Mg2MoPd9 [P4/mmm], neutral Mo vacancy, 48-atom cell
functional: r2SCAN meta-GGA
mean outward displacement of first-shell atoms from the defect site: 0.014 Å
maximum change in position of a host atom: 0.053 Å